DFT results

RPBE ΔSCF on r2SCAN+rVV10 geometries run on clean Cu(111) surface, surface Cu atom (bonded to 9 Cu, and to Mo of the adsorbate; 0.1 Å below the adsorbate-free surface's top heavy atom; Cu-Cu 2.45 to 2.58 Å, Cu-adsorbate Mo 3.07 Å) beside the adsorbed product of the step MoO2Cl2 → MoOCl2* + O*, coverage 1.14 per nm² (remark: its lab check passed, but had no case like this; not fully relaxed in its magnetic state; the product may have lower forms) finished: Cu 2p3/2 BE (vs. E_F, one-point calibration to experiment) = 932.69 eV, Cu 2p3/2 chemical shift referenced to the substrate's own Cu 2p3/2 line = -0.12 eV